DFT results

rubidium potassium scandium bromide RbK2ScBr6 in No. 146 by rev-vdW-DF2 (remark: doubtful) → electron effective mass 4.39 m_0
Al$_6$P$_2$AsSb$_3$ in P3m1 by TASK → electron effective mass 0.37 m_0
LiBa$_2$CuAs$_2$ in P$\bar{6}$m2 by LDA (remark: doubtful: the gap is so narrow that the bands may be inverted) → electron effective mass 0.05 m_0
BaYAgSSe$_2$ in Cmcm by r2SCAN → electron effective mass 0.60 m_0
ordered LiBaP$_{0.5}$As$_{0.5}$ in P$\bar{6}$m2 by LDA (remark: doubtful) → electron effective mass 0.36 m_0
Zn$_3$Se$_2$Te in Pmm2 by PBEsol → electron effective mass 0.09 m_0
LaGaOS$_2$ in Pca2$_1$ by PBEsol → electron effective mass 1.45 m_0
NaLiCs2S2 in C2/m by HSE06 → electron effective mass 0.33 m_0
PbGe$_2$Si$_3$N$_8$ in R$\bar{3}$m by LDA → electron effective mass 0.31 m_0
KRbLiVTe4 in I-4 by r2SCAN → electron effective mass 1.32 m_0
Na$_2$MnSnI$_6$ in R3 by r2SCAN → electron effective mass 0.85 m_0
Sr$_2$In$_2$O$_2$Te$_3$ in C2/m by r2SCAN → electron effective mass 0.98 m_0